DFT results

1. reaction CCHCHO* + O* → CCHCO* + OH* on the Co(0001) surface: RPBE//rev-vdW-DF2 activation energy relative to the separately adsorbed reactants 1.57 eV